First-principles data

compound & space group & method & density of states within about 0.2 eV of the Fermi level [states/eV per atom] \\
\hline
rhombohedral Ni3InSnS2 & R-3m, #166 & r2SCAN+SOC & 0.445 \\